DFT results

With r²SCAN with HSE06 band edges, we obtain for a carbon substitutional on phosphorus (C_P) in defect zinc blende Si3P4 a ZPL for capture of a valence-band hole (initial charge state -1) of 0.61 eV, a reorganisation energy λ for hole capture by a centre of charge -1 of 0.18 eV, a mean phonon energy ħω for hole capture at q = -1 of 43 meV, a lower-bound estimate of the Huang–Rhys parameter S for hole trapping in charge state -1 of 4.2, a classical nonradiative hole-trapping barrier (defect charge -1 before capture) of 0.26 eV and a peak photon energy emitted if hole capture by the -1 charge state is radiative of 0.43 eV.